1. Ga3 In1 Se2 Y4 (Pm): MS1 (remark: doubtful: it includes the strain energy of another functional's geometry) alloy formation enthalpy from the R-3m parent compounds Y2Ga2Se and Y2In2Se 12.35 meV/atom